First-principles data

According to r²SCAN+rVV10, rhombohedral calcium monouranate has a ρ_calc of 7.52 g/cm3, a ΔE vs. competing phases of -144 meV/atom and a cohesive energy of 6.79 eV per atom. In the lab, it shows a density of 7.45 g/cm³.
According to HSE06, orthorhombic CdLi2O2 [Fdd2] has a calculated minimum vertical gap between the valence and conduction bands of 3.33 eV.
According to r²SCAN+U, Na2Ba2V3F12 [R3] (remark: the magnetic order is undecided) has a maximum local magnetic moment of 2.22 μ_B, a magnetisation μ_0M of 0.12 T and a ferromagnetic stabilization energy relative to the lowest competing magnetic order of -120.3 meV per magnetic atom.
At the PBE level, Na5I4Cl [Cmc21] shows a net spin moment of 0.00 μB/atom.
At the r2SCAN level, tetragonal Zn3PtMg4Ba2 [P4mm] shows a ρ_calc of 5.06 g/cm3, a ΔE vs. competing phases of 45 meV/atom, a cohesive energy of 2.42 eV per atom and a Fermi-level density of states of 0.66 per eV per atom.
At the r²SCAN+rVV10 level, cubic RuSeS [P2_13] shows a ΔE_f of -0.63 eV per atom.
According to PBE, hexagonal hafnium dioxide (HfO2) [P6_3/mmc] has a ΔE_f of -2.83 eV per atom. When HfO2 (monoclinic, P21/c) is measured, the formation enthalpy is -1144.7 kJ/mol, or -3.9547 eV/atom (298 K).
At the PBEsol+U+V (U and V by linear response) level, rhombohedral TiFe2NiO6 [R3] (element: Fe) shows a maximum atomic moment m_max within PBEsol+U+V of 3.89 μ_B.
At the PBE level, monoclinic Bi3AgTe3S2 [C2/m] shows a V/N of 31.1 Å3/atom.
According to HSE06, rhombohedral Rb3TeBr [R3c] has a calculated electronic band gap of 2.41 eV.
According to r²SCANh, trigonal AlBa2SbO6 [P-3m1] has a calculated minimum vertical gap between the valence and conduction bands of 5.22 eV, a ρ_calc of 5.85 g/cm3 and a ΔE vs. competing phases of 98 meV/atom.
At the r2SCAN level, rhombohedral Zr3Ca2Li5N7 [R3m] shows a V/N of 11.6 Å3/atom.
According to r2SCAN, rhombohedral HgTlF3 [R3c] has a V/N of 17.7 Å3/atom.
According to PBE, Li2B2Se5 [Cmcm] has a bulk modulus K of 15 GPa.
At the r2SCAN level, PtGaAl [P4/mbm] shows a ΔE_f of -0.60 eV per atom.
At the r2SCAN level, hexagonal HgRbAs [P6_3/mmc] shows a ρ_calc of 6.18 g/cm3, a ΔE vs. competing phases of -32 meV/atom, a cohesive energy of 1.81 eV per atom and a Fermi-level density of states of 0.04 per eV per atom.